Simulation summary

Within r2SCAN+rVV10, P1 Ta9 [P4/nmm, No. 129] is found to have a volumetric mass density of 15.80 g cm⁻³, an E_hull (compound itself excluded from the hull) of 105 meV per atom, a cohesive energy (E_coh) of 8.03 eV atom⁻¹ and a DOS(E_F) of 1.02 per eV per atom.
Within r2SCAN meta-GGA, In1 Ni2 Sc1 [Fm-3m, No. 225] is found to have a volumetric mass density of 7.65 g cm⁻³, an E_hull (compound itself excluded from the hull) of 0 meV per atom, a cohesive energy (E_coh) of 4.39 eV atom⁻¹ and a DOS(E_F) of 0.58 per eV per atom.
Within r2SCAN meta-GGA, Re4 Si2 Tb1 [Cmmm, No. 65] is found to have a volumetric mass density of 13.77 g cm⁻³, an E_hull (compound itself excluded from the hull) of 33 meV per atom and a DOS(E_F) of 0.64 per eV per atom.
B1 H1 Ti1 [R-3m, No. 166] was studied in DFT (PBEsol), where its volumetric mass density equals 4.30 g cm⁻³ and its DOS(E_F) equals 0.17 per eV per atom.
Lu1 Mo1 Ru2 [Fm-3m, No. 225] was studied in r2SCAN+rVV10, where its volumetric mass density equals 12.27 g cm⁻³, its E_hull (compound itself excluded from the hull) equals 193 meV per atom, its cohesive energy (E_coh) equals 6.09 eV atom⁻¹ and its DOS(E_F) equals 0.86 per eV per atom.
TbBS3 [Pna21] was studied in r2SCAN meta-GGA, where its volumetric mass density equals 4.58 g cm⁻³ and its E_hull (compound itself excluded from the hull) equals 11 meV per atom.
Er1 Na1 Se2 [R-3m, No. 166] was studied in r2SCAN meta-GGA, where its volumetric mass density equals 5.78 g cm⁻³ and its E_hull (compound itself excluded from the hull) equals -147 meV per atom.
YAuGe [P63mc] was studied in DFT (PBE), where its volumetric mass density equals 9.35 g cm⁻³, its E_hull (compound itself excluded from the hull) equals -82 meV per atom, its cohesive energy (E_coh) equals 4.51 eV atom⁻¹ and its DOS(E_F) equals 0.15 per eV per atom.
In1 Na1 O6 Si2 [C2/c, No. 15] was studied in r2SCAN+rVV10, where its volumetric mass density equals 4.18 g cm⁻³, its E_hull (compound itself excluded from the hull) equals -35 meV per atom and its cohesive energy (E_coh) equals 5.74 eV atom⁻¹. In the lab, it shows a density of 4.13 g/cm³ (pyroxene, calculated from X-ray cell).
Within r2SCAN+D4, Al1 Ga1 S3 [Cc, No. 9] is found to have a volumetric mass density of 2.99 g cm⁻³ and an E_hull (compound itself excluded from the hull) of 14 meV per atom.
Within r2SCAN meta-GGA, C8 W9 Zn1 [P-6m2, No. 187] is found to have a volumetric mass density of 15.25 g cm⁻³, a cohesive energy (E_coh) of 7.57 eV atom⁻¹ and a DOS(E_F) of 0.144 per eV per atom.
Ag4 Ge5 Pt15 [P-1, No. 2] was studied in r2SCAN meta-GGA, where its volumetric mass density equals 16.44 g cm⁻³, its E_hull (compound itself excluded from the hull) equals 42 meV per atom, its cohesive energy (E_coh) equals 5.09 eV atom⁻¹ and its DOS(E_F) equals 0.15 per eV per atom.
Ni2 Si1 Zr1 [Fm-3m, No. 225] was studied in DFT (PBE), where its volumetric mass density equals 7.18 g cm⁻³, its cohesive energy (E_coh) equals 5.65 eV atom⁻¹ and its DOS(E_F) equals 0.52 per eV per atom.
Rh1 Sn1 [Pnma, No. 62] (no spin) was studied in r2SCAN meta-GGA, where its volumetric mass density equals 9.82 g cm⁻³, its cohesive energy (E_coh) equals 4.84 eV atom⁻¹ and its DOS(E_F) equals 0.391 per eV per atom.
Within rev-vdW-DF2, Cl12 Li2 Pb1 Zn3 [P-31m, No. 162] is found to have a volumetric mass density of 3.53 g cm⁻³ and an E_hull (compound itself excluded from the hull) of 45 meV per atom.
TlPO3 (thallium metaphosphate) [P2_1, No. 4] was studied in r2SCAN+rVV10, where its volumetric mass density equals 5.85 g cm⁻³, its E_hull (compound itself excluded from the hull) equals 18 meV per atom and its cohesive energy (E_coh) equals 4.88 eV atom⁻¹.
Within r2SCAN meta-GGA, LaScSi [I4/mmm] is found to have a volumetric mass density of 4.56 g cm⁻³, an E_hull (compound itself excluded from the hull) of -27 meV per atom, a cohesive energy (E_coh) of 4.91 eV atom⁻¹ and a DOS(E_F) of 0.55 per eV per atom.
Within r2SCAN+rVV10, Rb1 Te3 Y1 Zn1 [Pnma, No. 62] is found to have a volumetric mass density of 4.94 g cm⁻³, an E_hull (compound itself excluded from the hull) of 29 meV per atom and a cohesive energy (E_coh) of 3.65 eV atom⁻¹.
Cu2ThN2 [P-3m1] was studied in r2SCAN meta-GGA, where its volumetric mass density equals 9.72 g cm⁻³, its E_hull (compound itself excluded from the hull) equals 318 meV per atom and its cohesive energy (E_coh) equals 5.20 eV atom⁻¹.
Cs2HgI4 (cesium tetraiodomercurate) [P2_1/m, No. 11] was studied in r2SCAN+rVV10, where its volumetric mass density equals 4.90 g cm⁻³, its E_hull (compound itself excluded from the hull) equals -5 meV per atom and its cohesive energy (E_coh) equals 2.36 eV atom⁻¹.
Sc2TeO6 (scandium tellurate) [P321, No. 150] was studied in r2SCAN meta-GGA, where its volumetric mass density equals 4.90 g cm⁻³, its E_hull (compound itself excluded from the hull) equals -79 meV per atom and its cohesive energy (E_coh) equals 5.73 eV atom⁻¹.
Within r2SCAN+rVV10, Ca1 Rh1 [Pm-3m, No. 221] is found to have a volumetric mass density of 6.19 g cm⁻³, a cohesive energy (E_coh) of 4.26 eV atom⁻¹ and a DOS(E_F) of 0.522 per eV per atom.
Within r2SCAN meta-GGA, Ba1 Ni1 Si2 [Cmcm, No. 63] is found to have a volumetric mass density of 5.13 g cm⁻³, a cohesive energy (E_coh) of 4.38 eV atom⁻¹ and a DOS(E_F) of 0.62 per eV per atom.
Within r2SCAN+rVV10, Te2 Tl1 Zr1 [R3m, No. 160] (no spin) is found to have a volumetric mass density of 7.58 g cm⁻³, a cohesive energy (E_coh) of 4.14 eV atom⁻¹ and a DOS(E_F) of 0.648 per eV per atom.
Within r2SCAN meta-GGA, In2 Li1 O4 Rb1 [R-3m, No. 166] is found to have a volumetric mass density of 6.09 g cm⁻³ and a cohesive energy (E_coh) of 4.13 eV atom⁻¹.
Within r2SCAN meta-GGA, Ir1 P1 S1 [P2_1/c, No. 14] is found to have a volumetric mass density of 9.32 g cm⁻³, an E_hull (compound itself excluded from the hull) of 220 meV per atom, a cohesive energy (E_coh) of 5.15 eV atom⁻¹ and a DOS(E_F) of 0.09 per eV per atom. Experimentally, Ir1 P1 S1 (pyrite type) has a density of 9.4 g/cm³ (298 K, X-ray density).
Within r2SCAN meta-GGA, Al2 Ge2 K1 Rb1 [P4mm, No. 99] is found to have a volumetric mass density of 3.36 g cm⁻³, an E_hull (compound itself excluded from the hull) of 2 meV per atom, a cohesive energy (E_coh) of 3.01 eV atom⁻¹ and a DOS(E_F) of 0.14 per eV per atom.
Within r2SCAN+rVV10, Ce4 H7 N7 [Cm, No. 8] is found to have a volumetric mass density of 5.61 g cm⁻³, an E_hull (compound itself excluded from the hull) of 33 meV per atom and a cohesive energy (E_coh) of 4.71 eV atom⁻¹.
Within r2SCAN meta-GGA, O12 Sc4 Sn3 [P-1, No. 2] is found to have a volumetric mass density of 5.48 g cm⁻³, an E_hull (compound itself excluded from the hull) of 29 meV per atom and a cohesive energy (E_coh) of 6.04 eV atom⁻¹.
Within r2SCAN+rVV10, Ba1 H2 Si1 [Pnma, No. 62] is found to have a volumetric mass density of 3.87 g cm⁻³, an E_hull (compound itself excluded from the hull) of 22 meV per atom, a cohesive energy (E_coh) of 3.40 eV atom⁻¹ and a DOS(E_F) of 0.05 per eV per atom.
Within DFT (PBE), In1 Y2 [P6_3/mmc, No. 194] is found to have a volumetric mass density of 5.68 g cm⁻³, an E_hull (compound itself excluded from the hull) of -3 meV per atom, a cohesive energy (E_coh) of 3.96 eV atom⁻¹ and a DOS(E_F) of 1.32 per eV per atom.
As1 Ge1 Ti1 [P4/nmm, No. 129] was studied in r2SCAN meta-GGA, where its volumetric mass density equals 6.52 g cm⁻³, its E_hull (compound itself excluded from the hull) equals 129 meV per atom, its cohesive energy (E_coh) equals 4.39 eV atom⁻¹ and its DOS(E_F) equals 0.35 per eV per atom.